First-principles data

compound, space group, functional, remark, formation energy from the elements [eV/atom]
C10H9BrN2O, P-1, MS-B86bl, doubtful: it includes the strain energy of another functional's geometry, -0.06
InB4N2P3, R3m, SOGGA, doubtful: it includes the strain energy of another functional's geometry, -0.21